First-principles data

* Ba3STe2 [P-3m1]: PET-OMAD-S (machine-learned potential) compression modulus 34 GPa
* Ir5Fe [Cmmm], +1.2% uniaxial deformation along [100]: GGA-PBEsol atomic volume 14 Å3/atom
* TiNaRb2OF5 [I4mm]: r²SCAN average high-frequency dielectric constant 2.307, static refractive index n(0) averaged over directions 1.519, birefringence n∥ − n⊥ relative to the optic axis 0.045
* TiS2 [C2/m]: r²SCAN (remark: without LO-TO splitting) highest-frequency Γ mode without LO–TO splitting 416 1/cm
* MgGeN2 [I-42d]: PET-OMat-S (machine-learned potential) stiffness matrix element C44 132.0 GPa, polycrystalline Poisson's ratio ν (Hill average) 0.264, isotropic aggregate VP 7.646 km/s, shear sound speed (polycrystalline) 4.333 km/s, Debye temperature ΘD from the average sound velocity 625.1 K
* InAl [Cmcm]: r²SCAN lattice parameter a 3.049 angstrom, lattice constant b 18.19 angstrom, unit-cell edge length c 3.060 angstrom, ρ 5.551 g/cm3, average nearest-neighbor distance ⟨dNN⟩ 2.927 angstrom
* WSbO4 [Pnc2]: optB88-vdW calculated band-gap energy 0.0 eV
* In4CsCl5 [I4/m]: LAK (remark: doubtful: it includes the strain energy of another functional's geometry) E_f -1.4 eV atom⁻¹
* TlCs3F4 [R3m], -1% (0001) biaxial strain: r²SCAN (remark: without LO-TO splitting) highest-frequency Γ mode without LO–TO splitting 214 1/cm
* TaTl3Se4 [I-43m], cell parameters taken from Tl3TaS4: r²SCAN frequency of the lowest Γ-point optical mode (negative values denote imaginary frequencies) 27.97 1/cm
* Lu2C3N6 [R32]: GGA-PBEsol calculated smallest direct gap 3.640 eV
* 3R-MoTe2, (0001) plane strained biaxially by +3%, remaining dimensions unchanged: r²SCAN+rVV10 average nearest-neighbor distance ⟨dNN⟩ 2.749 angstrom, d_min(Mo–first shell) 2.749 angstrom, maximum distance from Mo to its first-shell neighbors 2.750 angstrom